{"formula": "NH2-functionalized (101) face of α-cristobalite SiO2 (4.9 groups/nm²)", "case": "band of the antisymmetric N-H stretch of NH2 bonded to Si (2 modes per cell) at the reacting site after the step N-H* + HfCl4 → N-HfCl3* + HCl, 1.6 nm² cell", "xc": "HSE06-D3(BJ)", "remark": "not checked against measurements; one of several forms of this termination; the product may have lower forms", "infrared band strength per cell for out-of-plane polarisation [km/mol]": 5.1}